Calculated properties

Within DFT (r2SCAN), Au [Fm-3m, no. 225] (uniaxially strained by +0.75% along [111]) (remark: doubtful: the k-mesh, or the interpolation on it, may be too coarse) is found to have a strain energy of -0.241 meV atom⁻¹ and a uniaxial stress (tension positive) of -0.081 GPa. GaAl3N4 [Cm, no. 8] (under biaxial strain of -1.5% in the (001) plane, other dimensions fixed) was studied in DFT (r2SCAN), where its strain energy equals 8.039 meV atom⁻¹ and its average of the two in-plane principal stresses (tension taken as positive) equals -7.948 GPa.